Calculated properties

the study of a defect in HSE06 (with r2SCAN's lattice and size correction) run on PaTaO5 (space group C2/c), interstitial H atom finished: HSE06 formation energy of H_i⁺ at the VBM (H2 gas reference) = -2.38 eV
the study of a defect in HSE06 (with r2SCAN+rVV10's lattice and size correction) run on Bi4SeS5 (space group C2/m), interstitial H atom finished: HSE06 formation energy of H_i⁺ at the VBM (H2 gas reference) = -0.49 eV